First-principles data

mono-H-terminated Si(100)-(2×1) (one H bonded to each dimer atom), etch step (*Ge)2(*SiH)SiF + HF(g) → (*Ge)2SiF2 + *SiH2 (HF breaking the Si-Si dimer bond; Ge in place of two of the site's Si neighbours), cell area 1.18 nm² by RPBE//r²SCAN+rVV10 (remark: not checked against measurements) -> adsorption energy before reaction (negative if bound) -0.07 eV, reaction energy (from the separated reactants to the product) -0.97 eV